Q: What does HSE06 hybrid DFT give for SrGaIrO5 (C2/c)?
A: The computed bandgap energy is 1.52 eV.

Q: What does r2SCAN meta-GGA give for Zr3Fe7B2 (R-3m)?
A: The nearest-neighbour Fe–B distance is 2.10 Å, the Fe–Fe nearest-neighbor distance is 2.49 Å, the nearest-neighbour Zr–B distance is 2.88 Å and the nearest-neighbour Zr–Fe distance is 2.92 Å.

Q: What does r2SCAN meta-GGA give for Ca2PdPt3Ge4 (P-4m2)?
A: The 4d-projected electron count per Pd site in the occupied bands is 9.3, the occupied Pd 4d band center relative to the Fermi level is -3.59 eV, the 5d-projected electron count per Pt site in the occupied bands is 9.0, the occupied Pt 5d band center relative to the Fermi level is -4.00 eV, the 4s-projected electron count per Ge site in the occupied bands is 1.5 and the occupied Ge 4s band center relative to the Fermi level is -9.14 eV.

Task: estimate the r2SCAN meta-GGA result for V2Fe3Ni4 (C2/m).
Answer: cell volume per atom 11.5 Å^3/atom